Computed values

SrZnF₆ [#2] by r2SCAN → dE_g/dP -63.9 meV/GPa, calculated hydrostatic deformation potential of the gap (dE_g/dlnV) 2.05 eV, calculated aV (lowest direct gap) 3.32 eV, logarithmic derivative of the magnetic moment with respect to volume 0.04, bulk modulus under hydrostatic loading 32.1 GPa
AuP [Imma] by r2SCAN → dE_g/dP 117 meV/GPa, calculated hydrostatic deformation potential of the gap (dE_g/dlnV) -1.28 eV, calculated aV (lowest direct gap) -0.17 eV, bulk modulus under hydrostatic loading 11.0 GPa
In2Te5(I) [Cc] by r²SCAN+rVV10 → dE_g/dP -171 meV/GPa, calculated hydrostatic deformation potential of the gap (dE_g/dlnV) 3.11 eV, calculated aV (lowest direct gap) 1.70 eV, bulk modulus under hydrostatic loading 18.2 GPa
C₆H₄Cl₃CsN₂O₃ [#11] by r²SCAN+rVV10 → dE_g/dP -123 meV/GPa, calculated hydrostatic deformation potential of the gap (dE_g/dlnV) 2.30 eV, calculated aV (lowest direct gap) 2.26 eV, bulk modulus under hydrostatic loading 18.7 GPa
SrCuF₄ [#36] by r2SCAN → dE_g/dP -37.3 meV/GPa, calculated hydrostatic deformation potential of the gap (dE_g/dlnV) 2.60 eV, calculated aV (lowest direct gap) 2.29 eV, logarithmic derivative of the magnetic moment with respect to volume 0.07, bulk modulus under hydrostatic loading 69.6 GPa
potassium trithionate [#62] by r2SCAN → dE_g/dP -34.4 meV/GPa, calculated hydrostatic deformation potential of the gap (dE_g/dlnV) 0.61 eV, calculated aV (lowest direct gap) 0.61 eV, bulk modulus under hydrostatic loading 17.8 GPa
FrTlF2 [C2/m] by r2SCAN → dE_g/dP 1.9 meV/GPa, calculated hydrostatic deformation potential of the gap (dE_g/dlnV) -0.03 eV, calculated aV (lowest direct gap) 0.03 eV, bulk modulus under hydrostatic loading 14.5 GPa
Ag₂TeO₅ [#9] by r2SCAN → dE_g/dP -14.1 meV/GPa, calculated hydrostatic deformation potential of the gap (dE_g/dlnV) 1.25 eV, calculated aV (lowest direct gap) 1.24 eV, bulk modulus under hydrostatic loading 88.6 GPa
SrCoRhO₆ [#1] by r²SCAN+U → dE_g/dP -9.2 meV/GPa, calculated hydrostatic deformation potential of the gap (dE_g/dlnV) 0.95 eV, calculated aV (lowest direct gap) 0.95 eV, logarithmic derivative of the magnetic moment with respect to volume 0.27, bulk modulus under hydrostatic loading 103 GPa
YAgCr₂O₈ [#119] by r2SCAN → dE_g/dP -48.4 meV/GPa, calculated hydrostatic deformation potential of the gap (dE_g/dlnV) 4.66 eV, calculated aV (lowest direct gap) 4.66 eV, bulk modulus under hydrostatic loading 96.2 GPa
C₈H₁₂N₂O₈Zn [#14] by r²SCAN+rVV10 → dE_g/dP 83.5 meV/GPa, calculated hydrostatic deformation potential of the gap (dE_g/dlnV) -1.71 eV, calculated aV (lowest direct gap) -1.79 eV, bulk modulus under hydrostatic loading 20.5 GPa
CsFeI₃ [#15] by r²SCAN+U+rVV10 → dE_g/dP -57.9 meV/GPa, calculated hydrostatic deformation potential of the gap (dE_g/dlnV) 0.92 eV, calculated aV (lowest direct gap) 0.70 eV, logarithmic derivative of the magnetic moment with respect to volume 0.05, bulk modulus under hydrostatic loading 16.0 GPa
C₁₂H₁₁CdCl₂N₅O₃ [#2] by r²SCAN+rVV10 → dE_g/dP -102 meV/GPa, calculated hydrostatic deformation potential of the gap (dE_g/dlnV) 1.56 eV, calculated aV (lowest direct gap) 1.67 eV, bulk modulus under hydrostatic loading 15.3 GPa
Yb4OCl6 [P63mc] by r2SCAN → dE_g/dP 91.3 meV/GPa, calculated hydrostatic deformation potential of the gap (dE_g/dlnV) -4.27 eV, calculated aV (lowest direct gap) -4.34 eV, bulk modulus under hydrostatic loading 46.8 GPa
rubidium magnesium phosphate [#33] by r2SCAN → dE_g/dP 131 meV/GPa, calculated hydrostatic deformation potential of the gap (dE_g/dlnV) -4.90 eV, calculated aV (lowest direct gap) -4.90 eV, bulk modulus under hydrostatic loading 37.4 GPa
C6H9IS3 [P-1] by r²SCAN+rVV10 → dE_g/dP -20.3 meV/GPa, calculated hydrostatic deformation potential of the gap (dE_g/dlnV) 0.21 eV, calculated aV (lowest direct gap) 0.07 eV, bulk modulus under hydrostatic loading 10.1 GPa
CuZn(SO₄)₂ [#14] by r2SCAN → dE_g/dP -6.8 meV/GPa, calculated hydrostatic deformation potential of the gap (dE_g/dlnV) 0.43 eV, calculated aV (lowest direct gap) 0.19 eV, logarithmic derivative of the magnetic moment with respect to volume -0.03, bulk modulus under hydrostatic loading 63.9 GPa
α-trisodium hexahydroaluminate by r2SCAN → dE_g/dP 136 meV/GPa, calculated hydrostatic deformation potential of the gap (dE_g/dlnV) -4.51 eV, calculated aV (lowest direct gap) -4.51 eV, bulk modulus under hydrostatic loading 33.2 GPa
TmAgSe2 [P212121] by r2SCAN (remark: 4f levels left out) → dE_g/dP -47.5 meV/GPa, calculated hydrostatic deformation potential of the gap (dE_g/dlnV) 2.83 eV, calculated aV (lowest direct gap) 2.83 eV, bulk modulus under hydrostatic loading 59.5 GPa
Bi₂V₃(PO₄)₆ [#1] by r²SCAN+U → dE_g/dP -71.5 meV/GPa, calculated hydrostatic deformation potential of the gap (dE_g/dlnV) 4.84 eV, calculated aV (lowest direct gap) 4.85 eV, logarithmic derivative of the magnetic moment with respect to volume 0.15, bulk modulus under hydrostatic loading 67.7 GPa
cesium metaphosphate [#62] by r2SCAN → dE_g/dP 184 meV/GPa, calculated hydrostatic deformation potential of the gap (dE_g/dlnV) -3.80 eV, calculated aV (lowest direct gap) -4.04 eV, bulk modulus under hydrostatic loading 20.6 GPa
Na₂PdH₄ [#139] by r2SCAN → dE_g/dP -34.1 meV/GPa, calculated hydrostatic deformation potential of the gap (dE_g/dlnV) 0.81 eV, calculated aV (lowest direct gap) -0.10 eV, bulk modulus under hydrostatic loading 23.6 GPa
PrEr₃S₆ [#11] by r2SCAN (remark: 4f levels left out) → dE_g/dP -36.4 meV/GPa, calculated hydrostatic deformation potential of the gap (dE_g/dlnV) 2.88 eV, calculated aV (lowest direct gap) 2.88 eV, bulk modulus under hydrostatic loading 79.2 GPa
Mg₂V₃O₈ [#12] by r²SCAN+U → dE_g/dP -15.4 meV/GPa, calculated hydrostatic deformation potential of the gap (dE_g/dlnV) 2.23 eV, calculated aV (lowest direct gap) 1.84 eV, logarithmic derivative of the magnetic moment with respect to volume 0.83, bulk modulus under hydrostatic loading 145 GPa
SrMoON₂ [#1] by r2SCAN → dE_g/dP -38.4 meV/GPa, calculated hydrostatic deformation potential of the gap (dE_g/dlnV) 4.54 eV, calculated aV (lowest direct gap) 4.47 eV, bulk modulus under hydrostatic loading 118 GPa
TiNbO₄ [#2] by r²SCAN+U → dE_g/dP -23.0 meV/GPa, calculated hydrostatic deformation potential of the gap (dE_g/dlnV) 4.43 eV, calculated aV (lowest direct gap) 4.43 eV, logarithmic derivative of the magnetic moment with respect to volume 0.23, bulk modulus under hydrostatic loading 193 GPa
CrNbVO₆ [#102] by r²SCAN+U → dE_g/dP -6.0 meV/GPa, calculated hydrostatic deformation potential of the gap (dE_g/dlnV) 1.42 eV, calculated aV (lowest direct gap) 0.97 eV, logarithmic derivative of the magnetic moment with respect to volume 0.32, bulk modulus under hydrostatic loading 238 GPa
La2Ti3O9 [P63/m] by r2SCAN → dE_g/dP -22.9 meV/GPa, calculated hydrostatic deformation potential of the gap (dE_g/dlnV) 1.12 eV, bulk modulus under hydrostatic loading 48.7 GPa
InSeS [#14] by r²SCAN+rVV10 → dE_g/dP -24.2 meV/GPa, calculated hydrostatic deformation potential of the gap (dE_g/dlnV) 0.84 eV, calculated aV (lowest direct gap) 0.24 eV, bulk modulus under hydrostatic loading 34.6 GPa
C₁₀H₁₆CoO₁₀ [#2] by r²SCAN+U+rVV10 → dE_g/dP 3.4 meV/GPa, calculated hydrostatic deformation potential of the gap (dE_g/dlnV) -0.06 eV, calculated aV (lowest direct gap) -0.06 eV, logarithmic derivative of the magnetic moment with respect to volume -0.01, bulk modulus under hydrostatic loading 18.1 GPa
Na2S·5H2O [Cmcm] by r²SCAN+rVV10 → dE_g/dP 173 meV/GPa, calculated hydrostatic deformation potential of the gap (dE_g/dlnV) -5.40 eV, calculated aV (lowest direct gap) -5.40 eV, bulk modulus under hydrostatic loading 31.3 GPa
Mn₂AlCr₃Se₈ [#166] by r2SCAN → dE_g/dP 7.0 meV/GPa, calculated hydrostatic deformation potential of the gap (dE_g/dlnV) -0.52 eV, calculated aV (lowest direct gap) -1.02 eV, logarithmic derivative of the magnetic moment with respect to volume 0.27, bulk modulus under hydrostatic loading 74.2 GPa